When sodium azide (NaN₃) [R3̄m] is calculated with MS1, the theoretical lowest direct bandgap is 4.867 eV.